We ran GGA-PBE on the (010) surface of FeB-type HfSi in Pnma (7.5 Å film) and found that its workfunction is 3.71 eV.

We ran GGA-PBEsol on a (11-20) slab of Zr2CN in #166 (4.9 Å film) and found that its workfunction is 3.37 eV.

We ran revPBE on a (001) slab of IrCoSi2 in #4 (13.9 Å film) and found that its workfunction is 4.42 eV.

We ran AM05 on a (110) slab of NbRu2Al in #123 (4.4 Å film) and found that its workfunction is 4.53 eV.